{"formula": "first intermediate in the aqueous cleavage of the Si-N bond of Si(OSiH3)(NH2)2-NHSiH3 (a cluster model of silicon oxynitride) by water (helped by H3PO4)", "case": "3 further explicit waters, etchant at 1 mol/L, associative path; at this point: adduct", "xc": "B3LYP-D4/C-PCM", "internuclear distance of the scissile Si–N bond to the leaving group [Å]": 1.727}
{"formula": "the second intermediate in the aqueous cleavage of the Si-N bond of Si(NHSiH3)(NH2)2-NH2 (a cluster model of silicon nitride) by HF with H3O⁺", "case": "3 further explicit waters, etchant at 1 mol/L, its parts already together, associative path; at this point: adduct", "xc": "B3LYP-D4/C-PCM", "internuclear distance of the scissile Si–N bond to the leaving group [Å]": 1.708, "new Si–O bond length [Å]": 1.672, "entering group–reaction centre–leaving group bond angle [°]": 124}
{"formula": "second intermediate in the aqueous cleavage of the Si-N bond of Si(NH2)2(OH)-NHSiH3 (a cluster model of silicon nitride) by HF with HCl", "case": "3 further explicit waters, etchant at 1 mol/L, its parts already together, associative path; at this point: adduct", "xc": "B3LYP-D4/C-PCM", "internuclear distance of the scissile Si–N bond to the leaving group [Å]": 1.768, "new Si–F bond length [Å]": 1.706, "entering group–reaction centre–leaving group bond angle [°]": 92}
{"formula": "second transition state in the aqueous cleavage of the Si-N bond of SiF3-NH2 (a cluster model of silicon nitride) by water", "case": "3 further explicit waters, in pure water, associative path; at this point: H transfer", "xc": "B3LYP-D4/C-PCM", "internuclear distance of the scissile Si–N bond to the leaving group [Å]": 1.731, "magnitude of the imaginary frequency ν‡ [1/cm]": 496}
{"formula": "fourth transition state in the aqueous cleavage of the Si-N bond of Si(NH2)(OH)2-NHSiH3 (a cluster model of silicon nitride) by HF2⁻", "case": "3 further explicit waters, etchant at 1 mol/L, associative path; at this point: Si-N breaks", "xc": "B3LYP-D4/C-PCM", "internuclear distance of the scissile Si–N bond to the leaving group [Å]": 2.437, "magnitude of the imaginary frequency ν‡ [1/cm]": 164}
{"formula": "third transition state in the aqueous cleavage of the Si-N bond of Si(NH2)3-N(SiH3)2 (a cluster model of silicon nitride) by NH2OH (by its O)", "case": "3 further explicit waters, etchant at 1 mol/L, associative path; at this point: Si-O forms", "xc": "B3LYP-D4/C-PCM", "internuclear distance of the scissile Si–N bond to the leaving group [Å]": 1.778, "magnitude of the imaginary frequency ν‡ [1/cm]": 120, "internuclear distance of the nascent Si–O bond [Å]": 2.700, "∠(incoming group···central atom–leaving group) [°]": 173}
{"formula": "third transition state in the aqueous cleavage of the Si-N bond of Si(NH2)3-NH2 (a cluster model of silicon nitride) by HF2⁻ with NH4⁺", "case": "3 further explicit waters, etchant at 1 mol/L, its parts already together, associative path; at this point: Si-N breaks", "xc": "B3LYP-D4/C-PCM", "internuclear distance of the scissile Si–N bond to the leaving group [Å]": 3.085, "magnitude of the imaginary frequency ν‡ [1/cm]": 94}
{"formula": "third intermediate in the aqueous cleavage of the Si-N bond of Si(NHSiH3)3-NH2 (a cluster model of silicon nitride) by NH2O⁻", "case": "3 further explicit waters, etchant at 1 mol/L, associative path; at this point: adduct", "xc": "B3LYP-D4/C-PCM", "internuclear distance of the scissile Si–N bond to the leaving group [Å]": 2.111}
{"formula": "reactant complex of the gas-phase ligand exchange Si(CH3)3(N(CH3)2) + SiH2Cl2 → SiCl(CH3)3 + SiH2ClN(CH3)2", "case": "spin multiplicity 1", "xc": "ωB97X-D3(BJ)", "r_Si–N (bond formed during the reaction) [Å]": 2.31, "Si-N Mayer bond order (bond formed by the reaction)": 0.34}
{"formula": "second intermediate in the aqueous cleavage of the Si-N bond of Si(NH2)2F-NHSiH3 (a cluster model of silicon nitride) by water (helped by acetic acid)", "case": "3 further explicit waters, etchant at 1 mol/L, associative path; at this point: adduct", "xc": "B3LYP-D4/C-PCM", "internuclear distance of the scissile Si–N bond to the leaving group [Å]": 1.733, "new Si–O bond length [Å]": 1.691, "entering group–reaction centre–leaving group bond angle [°]": 119}
{"formula": "the second transition state in the aqueous cleavage of the Si-N bond of Si(CH3)2(NH2)-NHSiH3 (a cluster model of SiCN) by H3PO4", "case": "3 further explicit waters, etchant at 1 mol/L, associative path; at this point: H transfer", "xc": "B3LYP-D4/C-PCM", "internuclear distance of the scissile Si–N bond to the leaving group [Å]": 1.823, "magnitude of the imaginary frequency ν‡ [1/cm]": 792}
{"formula": "second transition state of H3PO4-aided water attack on the silicon nitride model cluster Si(NH2)2F-NHSiH3 in aqueous solution (Si–N cleavage pathway)", "case": "3 further explicit waters, etchant at 1 mol/L, associative path; at this point: 2 H transfers", "xc": "B3LYP-D4/C-PCM", "internuclear distance of the scissile Si–N bond to the leaving group [Å]": 1.718, "magnitude of the imaginary frequency ν‡ [1/cm]": 382}
{"formula": "second transition state in the aqueous cleavage of the Si-N bond of SiH2(NH2)-NHSiH3 (a cluster model of hydrogen-rich nitride or polysilazane) by HF", "case": "3 further explicit waters, etchant at 1 mol/L, associative path; at this point: Si-O forms and 2 H transfers", "xc": "B3LYP-D4/C-PCM", "internuclear distance of the scissile Si–N bond to the leaving group [Å]": 1.912, "magnitude of the imaginary frequency ν‡ [1/cm]": 1077, "internuclear distance of the nascent Si–O bond [Å]": 2.069, "∠(incoming group···central atom–leaving group) [°]": 90}
{"formula": "Si(NHSiH3)2F-NHSiH3 in water", "case": "before reaction begins at the bond denoted by the dash", "xc": "B3LYP-D4/C-PCM", "internuclear distance of the scissile Si–N bond to the leaving group [Å]": 1.703}
{"formula": "third intermediate in the aqueous cleavage of the Si-N bond of Si(SiH3)(NH2)2-NHSiH3 (a cluster model of silicon-rich nitride) by HF2⁻", "case": "3 further explicit waters, etchant at 1 mol/L, associative path; at this point: adduct", "xc": "B3LYP-D4/C-PCM", "internuclear distance of the scissile Si–N bond to the leaving group [Å]": 2.004}
{"formula": "ninth transition state in the aqueous cleavage of the Si-N bond of Si(NH2)3-NHSi(CH3)3 (a cluster model of SiCN) by H3PO4", "case": "3 further explicit waters, etchant at 1 mol/L, associative path; at this point: Si-N breaks", "xc": "B3LYP-D4/C-PCM", "internuclear distance of the scissile Si–N bond to the leaving group [Å]": 3.016, "magnitude of the imaginary frequency ν‡ [1/cm]": 62}
{"formula": "third intermediate in the aqueous cleavage of the Si-N bond of SiF3-NHSi(OH)3 (a cluster model of silicon nitride) by HF2⁻", "case": "3 further explicit waters, etchant at 1 mol/L, associative path; at this point: adduct", "xc": "B3LYP-D4/C-PCM", "internuclear distance of the scissile Si–N bond to the leaving group [Å]": 1.972, "new Si–O bond length [Å]": 1.863, "entering group–reaction centre–leaving group bond angle [°]": 89}
{"formula": "the fifth transition state in the aqueous cleavage of the Si-N bond of SiF3-N(SiH3)2 (a cluster model of silicon nitride) by water (helped by HF)", "case": "3 further explicit waters, etchant at 1 mol/L, associative path; at this point: Si-F breaks and 2 H transfers", "xc": "B3LYP-D4/C-PCM", "internuclear distance of the scissile Si–N bond to the leaving group [Å]": 1.962, "magnitude of the imaginary frequency ν‡ [1/cm]": 60}
{"formula": "the third transition state in the aqueous cleavage of the Si-N bond of Si(NH2)F2-N(SiH3)2 (a cluster model of silicon nitride) by OH⁻", "case": "3 further explicit waters, etchant at 1 mol/L, associative path; at this point: Si-O forms and H transfer", "xc": "B3LYP-D4/C-PCM", "internuclear distance of the scissile Si–N bond to the leaving group [Å]": 1.758, "magnitude of the imaginary frequency ν‡ [1/cm]": 79, "internuclear distance of the nascent Si–O bond [Å]": 2.818, "∠(incoming group···central atom–leaving group) [°]": 175}
{"formula": "the first intermediate in the aqueous cleavage of the Si-N bond of Si(NH2)3-N(CH3)SiH3 (a cluster model of SiCN) by OH⁻", "case": "3 further explicit waters, etchant at 1 mol/L, associative path; at this point: adduct", "xc": "B3LYP-D4/C-PCM", "internuclear distance of the scissile Si–N bond to the leaving group [Å]": 1.782, "new Si–O bond length [Å]": 1.869, "entering group–reaction centre–leaving group bond angle [°]": 86}
{"formula": "second intermediate in the aqueous cleavage of the Si-N bond of SiF3-NH2 (a cluster model of silicon nitride) by acid hydrolysis with H3O⁺", "case": "3 further explicit waters, etchant at 1 mol/L, associative path; at this point: adduct", "xc": "B3LYP-D4/C-PCM", "internuclear distance of the scissile Si–N bond to the leaving group [Å]": 1.906, "new Si–O bond length [Å]": 1.757, "entering group–reaction centre–leaving group bond angle [°]": 177}
{"formula": "gaseous Si(NHMe)(OMe)3", "xc": "PBE0-D3(BJ)", "Si-N bond distance, center to ligand [Å]": 1.693, "Si-O bond distance, center to ligand [Å]": 1.627, "IAO atomic charge at the Si centre [e]": 1.75, "QTAIM charge on the central Si [e]": 3.25}
{"formula": "seventh transition state in the aqueous cleavage of the Si-N bond of Si(NH2)2(OH)-N(SiH3)2 (a cluster model of silicon nitride) by water (helped by H3PO4)", "case": "3 further explicit waters, etchant at 1 mol/L, associative path; at this point: H transfer", "xc": "B3LYP-D4/C-PCM", "internuclear distance of the scissile Si–N bond to the leaving group [Å]": 1.878, "magnitude of the imaginary frequency ν‡ [1/cm]": 545}
{"formula": "the first intermediate in the aqueous cleavage of the Si-N bond of Si(NH2)2F-NHSiH3 (a cluster model of silicon nitride) by water", "case": "no further explicit waters, etchant at 1 mol/L, associative path; at this point: adduct", "xc": "B3LYP-D4/C-PCM", "internuclear distance of the scissile Si–N bond to the leaving group [Å]": 1.741, "new Si–O bond length [Å]": 1.689, "entering group–reaction centre–leaving group bond angle [°]": 117}